First-principles data

* Fr3Ir2O6 in R-3: DFT (r2SCAN) shortest Ir–O bond length 2.00 Å, shortest Fr–O bond length 3.02 Å
* Ho4Po3S4 in C2/m: r²SCAN+rVV10 shortest Ho–S bond length 2.65 Å, closest Po–Po contact distance 3.00 Å, shortest Ho–Po bond length 3.15 Å
* In₅MnZr in P4/mmm: DFT (r2SCAN) shortest Mn–In bond length 2.75 Å, closest In–In contact distance 3.11 Å, shortest Zr–In bond length 3.18 Å
* Ti₃HfCN₃ in Pm-3m: DFT (r2SCAN) shortest Hf–N bond length 2.17 Å, shortest Ti–C bond length 2.17 Å